{"formula": "BaSrS2O8", "sg": "R-3", "xc": "PBEsol", "lowest zone-center optical phonon frequency (negative if imaginary) [1/cm]": 66.37}
{"formula": "LaScPtSi2", "sg": "I-4m2", "xc": "HSE12s+SOC", "calculated band gap E_g [eV]": 0.00}